Simulation summary

orthorhombic LuF3, spin-unpolarized
functional: DFT-r2SCAN
calculated minimum direct energy gap: 8.26 eV

Tm6O7Se2 (P-3m1)
functional: DFT-HSE06
remark: 4f levels left out
calculated minimum direct energy gap: 3.17 eV

NaCdOF (P4/nmm)
functional: DFT-HSE06
calculated minimum direct energy gap: 3.52 eV

PuOI (P4/nmm)
functional: r2SCAN+rVV10
calculated minimum direct energy gap: 0.46 eV